DFT results

protonolysis reaction SiH(CH3)3(g) + CH3SH(g) → Si(CH3)3(SCH3)(g) + H2(g) | ωB97X-D3(BJ) | entropy of reaction at 298 K and 1 bar: -36.1 J/(mol K) | ΣZPE(products) − ΣZPE(reactants): -12.5 kJ/mol
the gas-phase protolysis Al(C2H5)(NH2)2 + NH3 → Al(NH2)3 + C2H6 | ωB97X-D3(BJ) | entropy of reaction at 298 K and 1 bar: -5.5 J/(mol K) | ΣZPE(products) − ΣZPE(reactants): 1.2 kJ/mol
gas-phase ligand exchange ScCp2Cl + Al(CH3)3 → Sc(CH3)Cp2 + Al(CH3)2Cl | ωB97X-D3(BJ) | entropy of reaction at 298 K and 1 bar: 5.1 J/(mol K) | ΣZPE(products) − ΣZPE(reactants): -2.2 kJ/mol